First-principles data

## Cu (Fm-3m), Si-O pair (Si on Cu's site and interstitial O), 108-site supercell, 1.65 Å apart, sharing no host neighbours, O beside 3 Cu
RPBE on rescaled r2SCAN geometries results
remark: not checked against measurements
binding energy (positive if they attract): 0.629 eV

## one Pb atom on free-standing monolayer 1H-MoS2 with one S vacancy in the upper face
rev-vdW-DF2 on r2SCAN+rVV10 geometries results
remark: the same calculation in r2SCAN+rVV10 missed its lab check
binding energy (at its deepest site, against the free atom, positive if bound): 3.27 eV
energy relative to the free atom (at the transition state for passing through): 4.36 eV
energy relative to an adatom on the pristine sheet (at its deepest site): -2.11 eV
energy relative to an adatom on the pristine sheet (at the transition state for passing through): 5.53 eV

## single Ag atom on unsupported pristine trigonal-prismatic (1H) monolayer MoS2 at 4% equibiaxial tensile strain
rev-vdW-DF2 on r2SCAN+rVV10 geometries results
remark: the same calculation in r2SCAN+rVV10 missed its lab check
binding energy (at its deepest site, against the free atom, positive if bound): 0.73 eV
energy relative to the free atom (at the transition state for passing through): 2.69 eV

## single Al atom on suspended monolayer h-BN with a B monovacancy, 2% biaxial tension applied
rev-vdW-DF2 on r2SCAN+rVV10 geometries results
remark: the same calculation in r2SCAN+rVV10 missed its lab check
binding energy (at its deepest site, against the free atom, positive if bound): 11.05 eV
energy relative to an adatom on the pristine sheet (at its deepest site): -10.70 eV

## isolated Zn atom on defective free-standing ML 1H-WSe2 (one V_Se, upper Se sublayer)
RPBE on r2SCAN+rVV10 geometries results
remark: the same calculation in r2SCAN+rVV10 missed its lab check
binding energy (at its deepest site, against the free atom, positive if bound): -0.25 eV
energy relative to the free atom (at the transition state for passing through): 4.53 eV
energy relative to an adatom on the pristine sheet (at its deepest site): 0.12 eV
energy relative to an adatom on the pristine sheet (at the transition state for passing through): 4.40 eV

## one Bi adatom on free-standing monolayer 1H-MoS2 with three vacant S columns around one ring
RPBE on r2SCAN+rVV10 geometries results
remark: the same calculation in r2SCAN+rVV10 missed its lab check
binding energy (at its deepest site, against the free atom, positive if bound): 3.40 eV
energy relative to the free atom (at the transition state for passing through): -0.39 eV
energy relative to an adatom on the pristine sheet (at its deepest site): -3.45 eV
energy relative to an adatom on the pristine sheet (at the transition state for passing through): -0.44 eV

## Pd single atom on pristine InSe monolayer, free-standing
r2SCAN+rVV10 results
remark: this method missed its lab check
binding energy (at its deepest site, against the free atom, positive if bound): 4.18 eV
energy relative to the free atom (at the transition state for passing through): -2.85 eV
energy relative to bulk Pd (at its deepest site): 0.26 eV
energy relative to bulk Pd (at the transition state for passing through): 1.59 eV

## one Mn atom on free-standing single-layer 1T-PtSe2 with one Pt atom removed
r2SCAN+rVV10 results
remark: this method missed its lab check; may not be converged; the atom pulls one of the sheet's from its place; a much deeper state that heals the lattice may be missing
binding energy (at its deepest site, against the free atom, positive if bound): 7.56 eV
energy relative to bulk Mn (at its deepest site): -4.10 eV
energy relative to an adatom on the pristine sheet (at its deepest site): -5.49 eV

## one Cs atom on free-standing monolayer 1H-MoS2 with two neighbouring empty S columns
r2SCAN+rVV10 results
remark: this method missed its lab check
binding energy (at its deepest site, against the free atom, positive if bound): 3.56 eV
energy relative to the free atom (at the transition state for passing through): 2.21 eV
energy relative to bulk Cs (at its deepest site): -2.79 eV
energy relative to bulk Cs (at the transition state for passing through): 2.99 eV
energy relative to an adatom on the pristine sheet (at its deepest site): -1.39 eV
energy relative to an adatom on the pristine sheet (at the transition state for passing through): 4.39 eV

## one Mo atom on free-standing nanoporous graphene with a pore made by removing one carbon hexagon, its 6 rim atoms replaced by O
HSE06+rVV10 on r2SCAN+rVV10 geometries results
remark: the same calculation in r2SCAN+rVV10 missed its lab check
binding energy (at its deepest site, against the free atom, positive if bound): 1.67 eV
energy relative to the free atom (at the transition state for passing through): -0.12 eV
energy relative to an adatom on the pristine sheet (at its deepest site): -1.40 eV
energy relative to an adatom on the pristine sheet (at the transition state for passing through): 0.14 eV

## Ir (#225), Ti–Ti solute pair (both atoms on Ir lattice sites), cell with 108 lattice sites, actual separation 3.81 Å, nominal site separation 3.85 Å, 4 mutual host neighbours
RPBE on rescaled r2SCAN geometries results
remark: the same calculation in r2SCAN missed its lab check on indium's pairs in Cu and Ag; the interaction reaches far, so further shells and periodic images may matter
binding energy (positive if they attract): -0.065 eV

## single Nb atom on freestanding 1H-phase MoSe2 monolayer with both Se atoms removed from each of two neighbouring columns
RPBE on r2SCAN+rVV10 geometries results
remark: the same calculation in r2SCAN+rVV10 missed its lab check
binding energy (at its deepest site, against the free atom, positive if bound): 5.86 eV
energy relative to the free atom (at the transition state for passing through): -4.99 eV
energy relative to an adatom on the pristine sheet (at its deepest site): -4.16 eV
energy relative to an adatom on the pristine sheet (at the transition state for passing through): -3.29 eV

## Al (Fm-3m), Mo-H pair (Mo on Al's site and interstitial H), 108-site supercell
r²SCAN results
remark: not checked against measurements
binding energy (of the most stable configuration found, positive if they attract): 0.218 eV

## one Sn atom on free-standing graphene with a Stone-Wales defect
HSE06+rVV10 on r2SCAN+rVV10 geometries results
remark: the same calculation in r2SCAN+rVV10 missed its lab check
binding energy (at its deepest site, against the free atom, positive if bound): 1.30 eV
energy relative to the free atom (at the transition state for passing through): 5.23 eV
energy relative to an adatom on the pristine sheet (at its deepest site): -0.84 eV
energy relative to an adatom on the pristine sheet (at the transition state for passing through): 5.68 eV

## single Mo adatom on a free-standing h-BN monolayer containing a single N vacancy
r2SCAN+rVV10 results
remark: this method missed its lab check
binding energy (at its deepest site, against the free atom, positive if bound): 3.62 eV
energy relative to the free atom (at the transition state for passing through): -0.44 eV
energy relative to bulk Mo (at its deepest site): 2.37 eV
energy relative to bulk Mo (at the transition state for passing through): 5.55 eV
energy relative to an adatom on the pristine sheet (at its deepest site): -3.37 eV
energy relative to an adatom on the pristine sheet (at the transition state for passing through): -0.19 eV

## one Na atom on free-standing monolayer 1H-WSe2 with one Se vacancy in the upper face
r2SCAN+rVV10 results
remark: this method missed its lab check
binding energy (at its deepest site, against the free atom, positive if bound): 2.05 eV
energy relative to the free atom (at the transition state for passing through): 4.23 eV
energy relative to bulk Na (at its deepest site): -0.92 eV
energy relative to bulk Na (at the transition state for passing through): 5.37 eV
energy relative to an adatom on the pristine sheet (at its deepest site): -1.25 eV
energy relative to an adatom on the pristine sheet (at the transition state for passing through): 5.04 eV